Simulation summary

Formula	System	Method	Remark	Initial-state O 1s binding-energy shift (relative to its element's mean in the defect-free film) [eV]	Initial-state O 1s binding-energy shift (relative to the same atom without the defect) [eV]
a-Ga-Zn-O (cation ratio Ga:Zn = 1:2)	O atom (bonded to 1 Ga and 2 Zn; 3.36 Å from the defect) at an O vacancy (charge +2; the missing O was bonded to 1 Ga and 2 Zn; nearest metals Zn at 2.5 Å, Zn at 2.5 Å, Ga at 2.9 Å, Ga at 3.1 Å and Ga at 3.4 Å)	r²SCAN	not checked against measurements; a learned potential made the glass; includes a lasting rearrangement of the glass; without the cell's charged background, about 0.2 eV higher per unit of positive charge; with the core hole its sign may differ	-0.07	0.02
amorphous InGaZnO_x (In/Ga/Zn molar ratio 1/3/6)	O atom (bonded to 1 In and 2 Zn; to 1 In and 3 Zn without the defect; 3.35 Å from the defect) at an O vacancy (charge +2; the missing O was bonded to 1 Ga and 3 Zn; nearest metals Zn at 2.1 Å, Ga at 2.3 Å, Zn at 2.5 Å, Zn at 2.6 Å and Zn at 3.1 Å)	r²SCAN	not checked against measurements; a learned potential made the glass; includes a lasting rearrangement of the glass; without the cell's charged background, about 0.2 eV higher per unit of positive charge; with the core hole its sign may differ	-0.64	-0.26
amorphous In-Ga-Zn oxide (In:Ga:Zn = 1:3:2)	O atom (bonded to 1 In and 2 Ga; 2.35 Å from the defect) at interstitial H (charge +1; as a hydroxyl; nearest metals Zn at 2.4 Å, In at 2.4 Å, Zn at 2.5 Å, Zn at 2.7 Å and Zn at 2.7 Å)	r²SCAN	not checked against measurements; a learned potential made the glass; without the cell's charged background, about 0.2 eV higher per unit of positive charge; with the core hole its sign may differ	0.21	0.20
a-In-Zn-O (cation ratio In:Zn = 1:5)	O atom (bonded to 1 In and 3 Zn; 3.20 Å from the defect) at interstitial H (charge -1; as a hydroxyl; nearest metals Zn at 2.3 Å, Zn at 2.3 Å, Zn at 2.6 Å, Zn at 2.7 Å and Zn at 2.9 Å)	r²SCAN	not checked against measurements; a learned potential made the glass; it may ionize in a larger cell; metals trap two of the electrons, and in HSE06 such forms are almost never as stable as charge +1; without the cell's charged background, about 0.2 eV higher per unit of positive charge; with the core hole its sign may differ	-0.12	0.04